Calculated properties

Within BEEF-vdW, ThCr2Si2-type SmCo₂P₂ (uniaxially strained by +1.6% along [001], zero transverse strain) is found to have a magnetic moment per atom of 1.44 μ_B/atom.
Pd₅Cu in P4/mmm (fixed Pd₅Ag cell) was studied in GGA-PBEsol, where its theoretical band gap equals 0.00 eV.
Within SCAN+rVV10, Na₂AgTl₃S₆ in C2/m is found to have a theoretical band gap of 0.22 eV.
Within EAM (force field), TiNi₇ in P6̄m2 is found to have a shear modulus (VRH average) of 66.33 GPa, an aggregate Young's modulus Y (VRH) of 173.9 GPa, a c11 of 273.0 GPa, a c12 of 127.5 GPa, a c13 of 79.52 GPa and a c33 of 266.4 GPa.
Within GGA-PBEsol, Hg₃Be₅S₇Se in P3m1 (under biaxial strain of +0.8% in the (101̄0) plane) (remark: doubtful: the gap is so narrow that the bands may be inverted) is found to have a direction-averaged hole mass m_h (harmonic mean) of 0.437 m₀.
Nb15In in Pm-3m was studied in SCAN, where its density of states within about 0.4 eV of the Fermi energy equals 1.066 states/eV per atom.
Ge₃Si₄C₃ in R3m (external pressure of 6 GPa) was studied in GFN1-xTB (tight binding), where its density of states within about 0.2 eV of the Fermi energy equals 0.140 states/eV per atom.
La₃Li₂Ga₂ in C2/m was studied in GGA-PBEsol, where its formation enthalpy equals -0.29 eV per atom.
MgZrCoRh in P4̄2m (fixed MgZrRuRh cell) was studied in HSE, where its density of states within about 0.4 eV of the Fermi energy equals 0.280 states/eV per atom.
Within GGA-PBEsol, AlGa₄NP₄ in R3m (under biaxial strain of -4.5% in the (0001) plane) is found to have a strain energy E_s of 52.03 meV/atom and a mean biaxial stress (tension positive) of -10.81 GPa.
CaZn in Pm3̄m was studied in vdW-DF-cx, where its mean atomic volume equals 22.6 A^3/atom.
Within DFT-LDA, SrTiIrAl in F4̄3m is found to have a theoretical band gap of 0.22 eV.